First-principles data

## Mo2SSe2Te [R3m], +2.4% biaxial strain in the (0001) plane
rVV10 results
remark: doubtful: the gap is so narrow that the bands may be crossed or inverted
calculated band gap: 0.04 eV

## As1 O1 Sc2 [R-3m]
TM results
calculated band gap: 0.00 eV

## Ag5 Ba2 La1 S1 Se5 [Cm]
r²SCAN+D3(BJ)+SOC results
calculated band gap: 1.51 eV

## F4 Rb2 S2 Te1 [C2/m]
MN15-L results
calculated band gap: 2.15 eV

## N4 V3 Zr1 [I4/mmm]
HSEsol results
calculated band gap: 0.00 eV

## In1 Nb3 [Cmcm]
HSE06 results
calculated band gap: 0.00 eV
measured: In1 Nb3 (Pm-3n): band gap 0 eV (a metal, no gap)

## Au3 P2 [P-4m2]
HSEsol results
calculated band gap: 0.00 eV

## Cd1 Hg1 Mg1 S4 Zn1 [Pm]
evGW0@r²SCAN results
calculated band gap: 2.49 eV

## Nb3 Ta2 Ti1 [P4/mmm], uniaxial [110] strain of -1.5%
HSE06 results
calculated band gap: 0.00 eV

## Ge1 In1 Lu2 [Amm2]
HSE03+SOC results
calculated band gap: 0.00 eV

## S1 Sc3 [Cmcm]
r²SCAN results
calculated band gap: 0.00 eV

## MgAl2GeN4 [I-42m]
evGW@r²SCAN results
calculated band gap: 5.25 eV

## Cu1 Ga1 Hg2 S4 [I-4], fixed CuHg2GaSe4 cell
LDA results
calculated band gap: 0.00 eV

## Li5Ag3 [Cmmm]
WC results
calculated band gap: 0.00 eV

## Co3 Mg1 Mn6 O16 [P3m1]
HSE06 results
remark: not the ground state; doubtful: the cells may be in different spin or electronic states, so their differences needn't come from the stated change
calculated band gap: 1.52 eV

## Bi1 In2 La1 O6 [Imm2]
RS-DDH+SOC results
calculated band gap: 3.79 eV

## Pt2 S3 Se3 Ta1 [P3m1], uniaxial [1-100] strain of -2.4%
HSE12s results
calculated band gap: 0.00 eV

## CdSn3TeSSe2 [Amm2]
HSE06 results
calculated band gap: 0.00 eV

## ZnIn3AsSe4 [P1]
PBEsol+D3 results
calculated band gap: 0.78 eV

## Hf1 Se2 Te2 Zr1 [Cm], ε_biax = -3% in the (100) plane
HSE06+D3(BJ) results
calculated band gap: 0.00 eV

## Cd2 Pb2 S3 Se1 [R-3m], shear strain of +3.6% between the [1-100] and [0001] directions
LAK results
calculated band gap: 1.17 eV

## Mg3HgTe4 [P-43m]
HSE06 results
calculated band gap: 1.96 eV

## Ag2 S2 Se2 Si1 Zn1 [Fmm2]
LDA results
calculated band gap: 0.42 eV

## TaNb2W3C3 [P3m1]
HSE06 results
calculated band gap: 0.00 eV